Calculated properties

DFT-r2SCAN run on wurtzite AlN (space group P6₃mc, hexagonal), nearest-neighbor O_N–v_N pair, charge state -2 finished: q_Bader(N) for one atom 3.6 Å from the defect center = -2.38 e, average partial charge from Bader analysis of 2 nitrogen atoms 3.7 Å away from the defect center = -2.43 e, average partial charge from Bader analysis of 2 nitrogen atoms 4.0 Å away from the defect center = -2.40 e, average partial charge from Bader analysis of 2 nitrogen atoms 4.1 Å away from the defect center = -2.40 e, q_Bader(Al) for one atom 4.2 Å from the defect center = 2.40 e, average partial charge from Bader analysis of 2 nitrogen atoms 4.3 Å away from the defect center = -2.40 e
r2SCAN+rVV10 with HSE06 band edges run on zinc-blende InSb (space group F-43m), Ge on In's site, in the growth that favours it most, with chemical potentials relative to the elements of 0 eV for Ge and -0.41 eV for In (remark: an unsure finite-size correction; not checked against measurements) finished: E_f(q = +1, E_F = E_VBM) = 0.24 eV, energy of defect formation with the Fermi level at the gap centre = 0.42 eV
ωB97M-V without VV10//ωB97X-D3(BJ) run on gaseous GeMe2(NMe2), name: (dimethylamido)dimethylgermanium (remark: not checked against measurements) finished: mean electronic polarisability at zero frequency = 15.1 Å3
rev-vdW-DF2 run on CO adsorbed on bare Ir(111), coverage 0.98 per nm², intact (remark: the same calculation in r2SCAN+rVV10 missed its lab check) finished: E_ads (negative for stable adsorption) = -2.08 eV